compound & symmetry & system & theory & remark & lattice thermal conductivity perpendicular to the c axis at 300 K [W m-1 K-1] & κph(300 K) along c [W m-1 K-1] \\
\hline
ZnInGaO4 & R3m & vacancy on O's site, ordered model, (1 Zn + 3 In)-coordinated O site, charge +2, no free-carrier scattering, 1e20 defects/cm³ & HSE06 (partly with r2SCAN force constants) + T-matrix and Boltzmann transport & the same calculation in r2SCAN missed its lab check on dopants that give free carriers; the defect's scattering is probably a little low; the real, disordered material conducts heat much less well; a lower structure may have been missed; this charge state may not be the stable one & 22.7 & 16.6 \\